DFT results

[revTPSS] hexagonal GeNi₂ (space group P6₃/mmc): density of states N(E) averaged over approximately EF ± 0.2 eV = 0.608 states/eV per atom
[PBE+D3(BJ)] orthorhombic Ge₄Hf₂NbTa (space group Pmmm), +1.2% biaxial strain in the (001) plane: density of states N(E) averaged over approximately EF ± 0.2 eV = 0.486 states/eV per atom, energy difference ΔE with respect to the unstrained lattice = 2.535 meV atom⁻¹, average in-plane stress (σxx + σyy)/2 (tensile > 0) = 2.098 GPa